Computed values

formula & space group & system & method & remark & result & lab value \\
\hline
NbNiRhAl3 & I4/mmm, No. 139 & - & hybrid DFT (HSE06) & - & ΔEf -0.79 eV/atom & - \\
CaZn2AlSi & Imm2 & - & hybrid DFT (HSE06) & - & bulk modulus K 68 GPa & - \\
ErRh2PtB & P4/mmm, No. 123 & - & PET-OMat-S (machine-learned potential) & - & bulk modulus K 188 GPa & - \\
NaBaHgAs & F-43m, No. 216 & - & TASK & - & effective mass of electrons 0.23 m_0 & - \\
CaCd2ZnTe4 & R3m, No. 160 & - & DFT (PBEsol) & - & lowest optical phonon frequency at Γ (imaginary shown as negative) 10.86 1/cm & - \\
RuCoNiAl3 & P4mm, No. 99 & +2% biaxial strain parallel to (001) & HSE12 & - & atomic volume 12.4 Å³/atom & - \\
Zr2GaSb3 & P-4m2, No. 115 & - & rVV10 & - & calculated electronic band gap 0.00 eV & - \\
Mg4Pt3AuSb4 & P-43m, No. 215 & - & DFT (r2SCAN) & - & G_Hill 39.75 GPa; polycrystalline Young's modulus (Hill) 104.8 GPa; highest Γ-point phonon frequency of the simulation cell 248.0 1/cm; Poisson's ratio (Voigt–Reuss–Hill average) 0.318; longitudinal sound velocity vl (polycrystalline) 4.082 km s⁻¹; polycrystalline transverse sound velocity 2.108 km s⁻¹ & - \\
RbSrBi & P4/nmm & - & PBEsol+D3(BJ) & - & calculated electronic band gap 0.60 eV & - \\
VAu3 & P4/nmm, No. 129 & - & MACE-MPA-0 (machine-learned potential) & doubtful: it relaxed to a cell whose proportions differ from the given one's by over 8% & bulk modulus K 135 GPa & - \\
Ru2InSn & P4/mmm & - & hybrid DFT (HSE06) & doubtful & mean Fermi velocity ⟨vF⟩ 9.275 10⁵ m/s & - \\
cubic BaSnO3 & Pm-3m & - & HSE12 & - & calculated electronic band gap 3.22 eV & band gap = 3.0 eV (perovskite, approximate) \\
TaWS2Se2 & P3m1 & +1% biaxial strain in the (0001) plane & rVV10 & - & lowest optical phonon frequency at Γ (imaginary shown as negative) 18.97 1/cm & - \\
MoP & P-6m2 & -1.5% biaxial strain in the (11-20) plane & DFT-LDA & - & lowest optical phonon frequency at Γ (imaginary shown as negative) 432.0 1/cm & - \\
ScZrPd6 & P4/mmm, No. 123 & - & DFT (PBEsol) & - & bulk modulus K 183 GPa & - \\
InScO2 & R-3m, No. 166 & - & DFT-LDA & - & ΔEf -1.89 eV/atom & - \\